Compound, Space group, System, Method, Remark, Result, experiment
anatase VO2, I41/amd, on the lattice of TiO2, DFT (PBE), -, theoretical band gap 0.0 eV, "unstrained VO2 (phase not stated): band gap 0.67 eV (semiconducting state, below transition)"
Mo2SSe2Te, P3m1, -, DFT-LDA, -, volume 20 Å^3/atom, -
VBa3F10, Cmcm, -, r2SCAN meta-GGA, -, magnetic moment per atom 0.1 μ_B/atom, -
MoZrSi4, P2, +1.6% [001] uniaxial strain, SevenNet-l3i5 (machine-learned potential), -, E_strained − E_unstrained 1.615 meV per atom; applied uniaxial stress (σ > 0 for tension) 2.085 GPa, -
HfZrSi2, Pmc21, -, MACE-MPA-0 (machine-learned potential), -, incompressibility 155 GPa, -
PtPd2Fe, Pmmm, +1.6% [010] uniaxial strain, LAK, -, magnetic moment per atom 1.1 μ_B/atom, -
AlGaIn2Sb4, P3m1, "+2.4% (0001) biaxial strain, out-of-plane dimension fixed", DFT (PBEsol), -, lowest zone-center optical phonon frequency (negative if imaginary) 29.05 cm⁻¹, -
Ni2Fe3, C2/m, under biaxial strain of +2.4% in the (100) plane, DFT (PBEsol), "doubtful: the cells may differ in a second way, such as a distortion that only some of them made, so their differences needn't come from the stated change", mean density of states in a window of roughly ±0.2 eV centred on E_F 0.908 states/eV per atom; spin polarization near the Fermi level -47.80 %; E_strained − E_unstrained 4.142 meV per atom, -
MoO3, Ama2, -, PBE+D3(BJ), doubtful, a-axis length 6.603 Å; cell length c 4.025 Å, -
Cd2Ta2O7, Fd-3m, -, r2SCAN meta-GGA, -, theoretical smallest direct gap 3.068 eV, -
ZnCdAl, P4mm, -3% uniaxial strain along [110], DFT (PBEsol), -, mean density of states in a window of roughly ±0.2 eV centred on E_F 0.276 states/eV per atom; average v_F 10.31 10⁵ m/s; E_strained − E_unstrained 5.552 meV per atom; applied uniaxial stress (σ > 0 for tension) -3.228 GPa, -
Ir2La, Fd-3m, -, SCAN, doubtful: it includes the strain energy of another functional's geometry, enthalpy of formation -0.8 eV/atom, -